r²SCAN run on SrAl in Cmcm finished: D(E) averaged from about 0.4 eV below to about 0.4 eV above E_F = 0.692 states/eV per atom
HSE run on SrBi₂O₆ in P3̄1m, Ba substituting for Sr, 1 in 6 (remark: doubtful: it includes the strain energy of another functional's geometry) finished: ΔE_sub = 0.03 eV